First-principles data

With r2SCAN+rVV10, we obtain for a Ge atom (in Cl3Ge; bonded to 3 Cl, and to O of the surface) of reacted GeCl4 (split into Cl3Ge (on O) and Cl (on Hf)) on amorphous HfO2 with 6.7 OH groups/nm² (0.84 nm⁻² coverage) (remark: one small patch, and a learned potential made the glass; other products may be lower) a shortest bond length Ge-Cl of 2.11 Å, a longest bond length Ge-Cl of 2.16 Å, a bond length Ge-O (to the surface) of 1.72 Å and a height above the adsorbate-free surface's top heavy atom of 1.7 Å. With DFT-HSE06, we obtain for Sn on Si's site next to interstitial Cu in alpha-quartz SiO2 (space group P3221) (charge 0, spin 1/2, about C1 symmetry, nucleus: O with 1 Si at 1.61 Å, 1 Cu at 1.97 Å and 1 Sn at 2.10 Å, 2.1 Å from the atom with the most spin) (remark: this charge is never the stable one) a principal ¹⁷O hyperfine value (smallest in size) of -15.0 MHz, a principal ¹⁷O hyperfine value (middle in size) of -15.1 MHz, a principal ¹⁷O hyperfine value (largest in size) of -19.8 MHz and a core-polarization part of the isotropic ¹⁷O hyperfine coupling of 0.61 MHz. With RPBE//rev-vdW-DF2, we obtain for the reaction Ru(chd)(CO)3* → Ru(CO)3* + chd* on Ru(0001) precovered with 3.8 CO per nm² (1.59 nm² cell, chd: 1,3-cyclohexadiene) (remark: only an estimate, as no saddle converged) an activation barrier from the adsorbed reactant of 2.37 eV and an energy of the transition state relative to the gas-phase reactant of 1.56 eV.